r²SCAN on r²SCAN+rVV10 geometries run on a-CaMgSi₂O₆, one Ar atom, at one cell's bottleneck, in a ring of 2 Mg, 4 Si and 6 O atoms, centred 1.27 Å from the nearest atom of the undisturbed glass, closest contact Ar to O 2.69 Å (remark: not checked against measurements; a learned potential made the glass; bonds of the glass change; the top is approximate, as no saddle converged) finished: permeation activation energy EP (maximum along the most favorable pathway through the glass, measured from the free gas) = 2.46 eV, activation energy for diffusion, from the most stable site to the top of the easiest path through the glass = 1.91 eV